We ran r2SCAN meta-GGA on monoclinic Ga₃Al₂N₃Sb₂ in Cm, no. 8 and found that its density is 5.199 g/cm³, its mean nearest-neighbour distance is 2.058 angstrom, its lattice parameter along the a axis is 20.85 angstrom, its cell length b is 3.222 angstrom, its unit-cell parameter c is 5.279 angstrom and its β (conventional cell) is 98.68 °.
When the (010) surface of monoclinic Ba₂SrIn₂As₄ in C2/m, no. 12 (4.3 Å film) is calculated with DFT-LDA (remark: doubtful: the gap is so narrow that the bands may be crossed or inverted), the theoretical band gap is 0.14 eV.
When a thin (001)-oriented layer of RuFeIr₃ (about 10 Å thick (on the ordered crystal's own axes), with Pt for the outermost Ir) is calculated with vdW-DF-C09, the work function Φ is 5.32 eV.
When a neutral Si vacancy (site 1 of 3) in orthorhombic ordered Ge₁.₅Si₁.₅C in Pmm2, no. 25 (32-atom cell) is calculated with GGA-PBEsol, the DOS within ~0.4 eV of EF is 0.124 states/eV per atom.